r²SCAN predicts that Cu3GeO4 (space group Pmn21) has a shear modulus of 26 GPa and a Young's modulus of 71 GPa.
r²SCAN predicts that Ti2NbTl (space group Cmcm) has a shear modulus of 53 GPa and a Young's modulus of 139 GPa.
r²SCAN+rVV10 gives Bi2TeS2 (space group Pnma) a shear modulus of 11 GPa and a Young's modulus of 29 GPa.
r²SCAN gives Rb2EuF5 (space group Pnma) a shear modulus of 19 GPa and a Young's modulus of 48 GPa.